Computed values

Q: What does optB88-vdW give for AlPbP in R3m (remark: doubtful: it includes the strain energy of another functional's geometry)?
A: The formation enthalpy is -0.28 eV/atom.